Simulation summary

A neutral missing N atom in Zr<sub>8</sub>In<sub>4</sub>CN<sub>3</sub> (P-3m1) was studied in r2SCAN meta-GGA, where its change of the net moment by a vacancy equals 0.00 μB. Within r2SCAN meta-GGA, a neutral missing Al atom in Sr<sub>3</sub>Al<sub>3</sub>N<sub>5</sub> (P-1) is found to have a change of the net moment by a vacancy of 1 μB.